Pt4CrV (C2/m, monoclinic) was studied in MACE-MPA-0 (machine-learned potential) (remark: not the ground state), where its frequency of the lowest Γ-point optical mode (negative values denote imaginary frequencies) equals 70.87 cm-1. Within DFT-PBE, the AlSc2N3 (10-10) surface (P-3m1, trigonal) (10.8 Å thick) is found to have a surface formation energy of 2.87 J m-2. N substituting for O (site 1 of 2) in GaAl3O6 (R3) (1 in 24) was studied in DFT-PBEsol, where its ΔE_sub equals 5.42 eV. Within DFT-r2SCAN, S(P) (next to 3 Ta and 3 W) in MoWTaP3 (P3m1, trigonal) (1-in-12 replacement) is found to have an a of 3.256 Å, a cell length c of 9.701 Å, a ⟨d_NN⟩ (dopant site, 6-fold coordination) of 2.497 Å and an atomic volume change ΔΩ/Ω_0 of -0.100 %. Al4P2AsSb (Pm, monoclinic) was studied in DFT-r2SCAN, where its calculated band gap equals 0.83 eV. Within DFT-PBEsol, the ordered Hf0.5Ti0.5Si2 (001) surface (C2/m, monoclinic) (6.4 Å thick) is found to have an E_vac − E_F of 4.81 eV. the ordered Si1.5Sn0.5C (11-20) surface (P3m1, trigonal) (5.3 Å thick) was studied in DFT-PBE, where its mean nearest-neighbour distance equals 1.950 Å, its film thickness (nucleus to nucleus) equals 4.594 Å and its shortest interatomic distance equals 1.326 Å. Within PET-OMat-S (machine-learned potential), the Pt2SSeTe2 (11-20) surface (P3m1, trigonal) (7.8 Å thick) is found to have a surface formation energy of 0.79 J m-2. Within DFT-r2SCAN, neutral V(Sc) in ordered Sc0.5In0.5N (R-3m, rhombohedral) (periodic cell with 28 atoms) is found to have an avg. 1NN radial relaxation around the defect (+ outward, − inward) of 0.168 Å and a displacement d_max of the most displaced host atom of 0.168 Å. the alpha-vanadium(V) oxide (010) surface (5.8 Å thick) was studied in DFT-PBEsol, where its calculated band gap equals 1.60 eV. Experimentally, bulk V2O5 (Pmmn) has a band gap of 2.34 eV. Within DFT-PBEsol, neutral Sr(i) in Pd2SrGe2 (I4/mmm, tetragonal) (periodic cell with 25 atoms) is found to have an electronic density of states near the Fermi level (within about 0.4 eV) of 0.417 states/eV per atom. orthorhombic lanthanum tantalate was studied in DFT-PBE (remark: doubtful: it includes the strain energy of another functional's geometry), where its enthalpy of formation equals -3.25 eV/atom.